* LuHCl, oxygen dopant on a hydrogen site in a sheet, 1 out of 8: r2SCAN+rVV10 (remark: doubtful) work function 3.70 eV
* Cd4ZnSTe4 [R3m], (11-20) surface, 6.6 Å film: vdW-DF2 ionization potential 5.63 eV
* Mo3C2Si [P63/mmc], Nb substituting for Mo (6-fold site), 1 in 24: PET-OMat-S (machine-learned potential) substitution energy -1.24 eV
* tetragonal RhPdGa [I4mm], gold dopant on a palladium site, 1 out of 9: HSE06 hybrid DFT substitution energy 0.61 eV
* monoclinic WP2, vanadium dopant on a tungsten site, with 8.33% vanadium: rMS-RPBEl density of states within about 0.4 eV of the Fermi level 0.331 states/eV per atom
* hexagonal Hf4ZnN2S [P-6m2], carbon dopant on a nitrogen site, 1 out of 8: r2SCAN meta-GGA (remark: doubtful) substitution energy 0.84 eV
* K2PdS2, (100)-oriented film, around 9 Å in thickness: r2SCAN meta-GGA work function 2.66 eV
* Be2Hf [P6/mmm], (11-20) surface, 11.3 Å film: r2SCAN meta-GGA work function 4.31 eV
* tetragonal Sr2CaInN [P4/mmm], barium dopant on a strontium site, 1 out of 12: r2SCAN meta-GGA lattice constant a 5.360 Å, lattice constant c 4.868 Å, mean distance from the doped site to its 2 nearest neighbours 2.766 Å, change in volume per atom 1.103 %
* orthorhombic BaLuAuTe3 [Cmcm]: SevenNet-l3i5 (machine-learned potential) elastic Debye temperature 124.7 K
* Ge2Si3 [I41], neutral Si vacancy (next to 2 Ge and 2 Si), 40-atom cell: HSE06 hybrid DFT calculated gap between filled and empty levels 0.000 eV
* orthorhombic FeN2 (010) [Pnnm], 4.6 Å thick film: r2SCAN meta-GGA calculated band gap 0.00 eV
* trigonal Hf3ZrSSe7 [P3m1], antimony dopant on a selenium site (site 7 of 7), 1 out of 21: r2SCAN+D3(BJ) lattice constant a 3.743 Å, lattice constant c 24.58 Å, mean distance from the doped site to its 3 nearest neighbours 2.883 Å, change in volume per atom -0.256 %
* La4AsPSe2 [C2]: optPBE-vdW density of states within about 0.4 eV of the Fermi level 0.455 states/eV per atom
* orthorhombic PbCdSn2Te3Se [Pmmm]: DFT (PBEsol) energy of formation -0.33 eV per atom
* tetragonal SrPtAs [I4_1md]: TM density of states within about 0.2 eV of the Fermi level 0.389 states/eV per atom
* Cu3Au-type MnPd3: HISS net moment 1.30 μB per atom
* tetragonal ScB4 (100) [P4/mbm], 3.5 Å thick film: SevenNet-0 (machine-learned potential) surface energy 2.07 J/m²
* tetragonal Hf2Ge [I4/mcm], lutetium dopant on a hafnium site, 1 out of 16: r2SCAN meta-GGA lattice constant a 6.634 Å, lattice constant c 5.291 Å, mean distance from the doped site to its 15 nearest neighbours 3.234 Å, change in volume per atom 1.100 %
* WC-type RuB (11-20), 5.7 Å thick film: DFT (PBEsol) density of states within about 0.2 eV of the Fermi level 0.634 states/eV per atom
* orthorhombic FeCo2Ge2 [Pmma], gold dopant on a cobalt site (11-fold site), 1 out of 12: MACE-MPA-0 (machine-learned potential) substitution energy 1.61 eV
* GaS2 [P-1]: HSE06+D3 calculated smallest direct gap 2.160 eV, hole mass (harmonic mean over directions) 2.637 m_e
* tetragonal Ti5CuAl4 [P4/mmm]: r2SCAN meta-GGA (remark: without LO-TO splitting) top optical phonon 322 cm⁻¹
* trigonal ZnIr2Sn2 (0001) [P-3m1], 11.0 Å thick film: r2SCAN meta-GGA density of states within about 0.2 eV of the Fermi level 0.368 states/eV per atom